CrFe2Rh (space group I4/mmm)
functional: PBEsol
remark: doubtful; without LO-TO splitting
top zone-centre optical mode: 263 cm^-1